Computed values

## AuAgSn2 in P21/m, (001) surface, 14.1 Å film
PBEsol results
WF: 4.2 eV

## CuAl2-type Ta2Ni in I4/mcm, No. 140, Li_Ni defect, with 12.5% lithium
HSE12s results
electronic DOS in a window of about ±0.4 eV centered on the Fermi energy: 0.745 states/eV per atom